First-principles data

Task: estimate the DFT (PBEsol) result for Au 2-atom cluster supported on TiN(111) with a complete NH layer occupying the next layer of N sites (unreacted with the surface) (remark: the same calculation in r2SCAN+rVV10 missed its lab check; an idealized termination).
Answer: energy of the heaped or upright form less the flat-lying form -0.44 eV

Task: estimate the DFT (PBEsol) result for a 6-atom silver nucleus on the surface of monolayer MoS₂ (unreacted with the surface) (remark: the same calculation in r2SCAN+rVV10 missed its lab check; the flat form isn't level).
Answer: energy of the heaped or upright form less the flat-lying form -0.33 eV

Q: What does rev-vdW-DF2 give for 3-atom copper nucleus on α-cristobalite SiO₂(101) bearing 4.9 single (non-geminal) silanols per nm² (unreacted with the surface) (remark: the same calculation in r2SCAN+rVV10 missed its lab check; may include a change of the surface itself)?
A: The energy of the heaped or upright form less the flat-lying form is 0.16 eV.

Task: estimate the DFT (PBEsol) result for the Au cluster of 4 atoms on the hydroxylated α-Al₂O₃(0001) surface, with 15.3 bridging OH per nm² (unreacted with the surface) (remark: the same calculation in r2SCAN+rVV10 missed its lab check; the flat form may be barely stable, or a saddle; the flat form isn't level).
Answer: energy of the heaped or upright form less the flat-lying form -1.20 eV

Q: What does DFT (PBEsol) give for a 4-atom Cu cluster on Si(110), with one H on each top Si atom (unreacted with the surface) (remark: the same calculation in r2SCAN+rVV10 missed its lab check; rests on an intact structure that is metastable against reacting with the surface)?
A: The energy of the heaped or upright form less the flat-lying form is -0.41 eV.

Q: What does r2SCAN+rVV10 give for Ti cluster with 6 atoms on Ru(0001) (unreacted with the surface) (remark: this method missed its lab check; a larger cell may hold a lower, longer shape; the program warned about an electronic state)?
A: The energy of the heaped or upright form less the flat-lying form is 2.70 eV.